| crystal | symmetry | system | method | γ_surf [J/m^2] |
|---|---|---|---|---|
| orthorhombic In3AsSSe2 | Pmn21 | (100) face, t_film = 4.1 Å | r²SCAN | 0.4 |